Simulation summary

With PBEsol, we obtain for monoclinic Ge1 O8 Sn1 Zn4 in C2/m a volume of 11.1 Å^3/atom.
With r²SCAN, we obtain for W3NbC2N2 in Pmm2 a volume of 10.5 Å^3/atom.
Calculations on tetragonal Cd1 In1 Ir2 in P4/mmm with PBEsol yield a near-Fermi-level density of states (DOS, window half-width ≈ 0.2 eV) of 0.286 states/eV per atom, a ⟨v$_{F}$⟩ of 8.000 10⁵ m/s, an isotropic shear modulus μ (Hill approximation) of 72.77 GPa, a Young's modulus (Voigt–Reuss–Hill average) of 194.2 GPa, a c$_{11}$ of 249.4 GPa and a c$_{12}$ of 171.8 GPa.
Calculations on trigonal C1 Ge1 O6 Sn1 in P312 with revPBE0 yield a theoretical E$_{g}$^dir of 3.722 eV.
Calculations on trigonal C3 Hf3 Ta2 V1 in P3m1 with r2SCAN+D3(BJ) yield a volume of 14.3 Å^3/atom.
Calculations on BaCdOSe in P63mc with rMS-RPBEl yield a m$_{e}$* of 0.21 m_0.
With r²SCAN, we obtain for KTaO3 in R-3 a speed of sound (shear waves, polycrystal) of 2.519 km s⁻¹ and a θ$_{D}$^el of 337.9 K. Measurements on KTaO3 (cubic perovskite, Pm-3m) find a Debye temperature of 594 K (from elastic constants, low-temperature limit).
With PET-MAD-S 1.6 (machine-learned potential), we obtain for hexagonal Hf1 N2 Zr1 in P6$_{3}$/mmc an isotropic shear modulus μ (Hill approximation) of 158.2 GPa, a Young's modulus (Voigt–Reuss–Hill average) of 381.8 GPa, a c$_{11}$ of 418.8 GPa, a c$_{12}$ of 106.3 GPa, a c$_{13}$ of 121.9 GPa and a c$_{33}$ of 411.6 GPa.
With SevenNet-0 (machine-learned potential), we obtain for trigonal Au2 Ca1 Ga2 Sr1 in P$\bar{3}$m1 an isotropic shear modulus μ (Hill approximation) of 15.26 GPa, a Young's modulus (Voigt–Reuss–Hill average) of 41.36 GPa, a c$_{11}$ of 87.34 GPa, a c$_{12}$ of 51.82 GPa, a c$_{13}$ of 32.82 GPa and a c$_{33}$ of 48.73 GPa.
With SevenNet-0 (machine-learned potential), we obtain for monoclinic As3 Cu1 O8 in C2/m (remark: doubtful: the cell is unstable against strain in DFT) an isotropic shear modulus μ (Hill approximation) of 16.66 GPa, a Young's modulus (Voigt–Reuss–Hill average) of 44.03 GPa, a Voigt-Reuss-Hill Poisson ratio ν$_{VRH}$ of 0.322, a longitudinal wave velocity of the polycrystalline aggregate of 3.960 km s⁻¹, a speed of sound (shear waves, polycrystal) of 2.031 km s⁻¹ and a θ$_{D}$^el of 279.3 K.
Calculations on trigonal Hf3 S4 Se2 in P3m1 with rVV10 yield a bulk modulus B of 38 GPa.
Calculations on rhombohedral Hg1 Mg3 S3 Se1 in R3m with PBEsol+D3(BJ) yield a m$_{e}$* of 0.17 m_0.